Calculated properties

r²SCAN gives orthorhombic CaZrO$_{3}$ (space group Cmcm) an rms displacement of Ca along the a axis at 298 K of 0.072 angstrom, a u$_{rms}$(Ca) along b at 298 K of 0.077 angstrom, a root-mean-square displacement of calcium along the c axis at 298 K of 0.112 angstrom, an rms displacement of Zr along the a axis at 298 K of 0.061 angstrom, a u$_{rms}$(Zr) along b at 298 K of 0.069 angstrom and a root-mean-square displacement of zirconium along the c axis at 298 K of 0.062 angstrom.

r2SCAN+U predicts that orthorhombic CrUO$_{4}$ (space group Pbcn) has an rms displacement of O along the a axis at 298 K of 0.082 angstrom, a u$_{rms}$(O) along b at 298 K of 0.079 angstrom and a root-mean-square displacement of oxygen along the c axis at 298 K of 0.079 angstrom.

r²SCAN predicts that orthorhombic Zr$_{3}$GeO (space group Cmcm) has an rms displacement of Zr along the a axis at 298 K of 0.064 angstrom, a u$_{rms}$(Zr) along b at 298 K of 0.064 angstrom, a root-mean-square displacement of zirconium along the c axis at 298 K of 0.060 angstrom, an rms displacement of Ge along the a axis at 298 K of 0.063 angstrom, a u$_{rms}$(Ge) along b at 298 K of 0.072 angstrom and a root-mean-square displacement of germanium along the c axis at 298 K of 0.065 angstrom.

r2SCAN+U predicts that BaTm2NiO5 (space group Immm) has an rms displacement of Ba along the a axis at 298 K of 0.100 angstrom, a u$_{rms}$(Ba) along b at 298 K of 0.075 angstrom, a root-mean-square displacement of barium along the c axis at 298 K of 0.084 angstrom, an rms displacement of Tm along the a axis at 298 K of 0.066 angstrom, a u$_{rms}$(Tm) along b at 298 K of 0.061 angstrom and a root-mean-square displacement of thulium along the c axis at 298 K of 0.056 angstrom.

r2SCAN+U gives tetragonal MgInCrO$_{4}$ (space group P4$_{1}$22) a root-mean-square displacement of oxygen along the c axis at 298 K of 0.072 angstrom and a 298 K rms displacement ⟨u_⊥c²⟩^(1/2) of oxygen atoms of 0.071 angstrom.

r2SCAN+rVV10 gives triclinic Tl$_{2}$SiSe$_{3}$ (space group P-1) an rms displacement of Se along the a axis at 298 K of 0.173 angstrom, a u$_{rms}$(Se) along b at 298 K of 0.169 angstrom and a root-mean-square displacement of selenium along the c axis at 298 K of 0.150 angstrom.

r2SCAN+rVV10 predicts that Ca(N3)2·2H2O (space group P21/c) has an rms displacement of Ca along the a axis at 298 K of 0.092 angstrom, a u$_{rms}$(Ca) along b at 298 K of 0.100 angstrom, a root-mean-square displacement of calcium along the c axis at 298 K of 0.114 angstrom, an rms displacement of O along the a axis at 298 K of 0.109 angstrom, a u$_{rms}$(O) along b at 298 K of 0.122 angstrom and a root-mean-square displacement of oxygen along the c axis at 298 K of 0.123 angstrom.

r²SCAN predicts that trigonal La$_{6}$MnSn$_{2}$S$_{14}$ (space group P3) has a root-mean-square displacement of lanthanum along the c axis at 298 K of 0.102 angstrom, a 298 K rms displacement ⟨u_⊥c²⟩^(1/2) of lanthanum atoms of 0.089 angstrom, a root-mean-square displacement of manganese along the c axis at 298 K of 0.133 angstrom, a 298 K rms displacement ⟨u_⊥c²⟩^(1/2) of manganese atoms of 0.100 angstrom, a root-mean-square displacement of tin along the c axis at 298 K of 0.079 angstrom and a 298 K rms displacement ⟨u_⊥c²⟩^(1/2) of tin atoms of 0.101 angstrom.

r²SCAN gives monoclinic Ba$_{2}$CaB$_{2}$S$_{6}$ (space group C2/m) an rms displacement of B along the a axis at 298 K of 0.096 angstrom, a u$_{rms}$(B) along b at 298 K of 0.101 angstrom, a root-mean-square displacement of boron along the c axis at 298 K of 0.110 angstrom, an rms displacement of S along the a axis at 298 K of 0.111 angstrom, a u$_{rms}$(S) along b at 298 K of 0.116 angstrom and a root-mean-square displacement of sulfur along the c axis at 298 K of 0.143 angstrom.

r²SCAN gives rhombohedral SrBiO$_{3}$ (space group R3) a root-mean-square displacement of strontium along the c axis at 298 K of 0.096 angstrom, a 298 K rms displacement ⟨u_⊥c²⟩^(1/2) of strontium atoms of 0.093 angstrom, a root-mean-square displacement of bismuth along the c axis at 298 K of 0.086 angstrom, a 298 K rms displacement ⟨u_⊥c²⟩^(1/2) of bismuth atoms of 0.075 angstrom, a root-mean-square displacement of oxygen along the c axis at 298 K of 0.113 angstrom and a 298 K rms displacement ⟨u_⊥c²⟩^(1/2) of oxygen atoms of 0.107 angstrom.

r2SCAN+rVV10 gives rhombohedral HgGa$_{2}$Se$_{2}$ (space group R-3m) (remark: At 298 K the displacement of Hg is too large for harmonic theory to hold) a root-mean-square displacement of mercury along the c axis at 298 K of 0.192 angstrom, a 298 K rms displacement ⟨u_⊥c²⟩^(1/2) of mercury atoms of 0.477 angstrom, a root-mean-square displacement of gallium along the c axis at 298 K of 0.131 angstrom, a 298 K rms displacement ⟨u_⊥c²⟩^(1/2) of gallium atoms of 0.114 angstrom, a root-mean-square displacement of selenium along the c axis at 298 K of 0.144 angstrom and a 298 K rms displacement ⟨u_⊥c²⟩^(1/2) of selenium atoms of 0.104 angstrom.

r²SCAN predicts that BiAlCrO6 (space group P42nm) has a root-mean-square displacement of oxygen along the c axis at 298 K of 0.065 angstrom and a 298 K rms displacement ⟨u_⊥c²⟩^(1/2) of oxygen atoms of 0.075 angstrom.